{"compound": "amorphous Ga-Zn-O with Ga:Zn = 2:1", "system": "hydroxyl's O at an O vacancy holding two H (charge +2)", "method": "r2SCAN ΔSCF", "remark": "a learned potential made the glass; some sites include a lasting rearrangement of the glass", "site-to-site variation (1σ) in the O 1s core-level shift across 8 sites [eV]": 0.48}
{"compound": "amorphous In-Zn-O with In:Zn = 1:2", "system": "hydroxyl's O at interstitial H (charge -1; with two electrons trapped on metals)", "method": "r2SCAN ΔSCF", "remark": "a learned potential made the glass; most sites may ionize in a larger cell; most sites include a lasting rearrangement of the glass; most sites are probably less stable than at charge +1", "site-to-site variation (1σ) in the O 1s core-level shift across 29 sites [eV]": 0.44}
{"compound": "amorphous mixed oxide of indium, gallium and zinc in the atomic proportions 3:1:1", "system": "O atom (of those within 4 Å) whose 1s level changes most at an O vacancy holding one H (charge -1; with two electrons trapped on metals)", "method": "LAK ΔSCF on r2SCAN geometries", "remark": "not checked against measurements; a learned potential made the glass; most sites may ionize in a larger cell; some sites aren't minima in HSE06; some sites include a lasting rearrangement of the glass; most sites are probably less stable than at charge +1", "site-to-site variation (1σ) in the O 1s core-level shift across 30 sites [eV]": 0.51}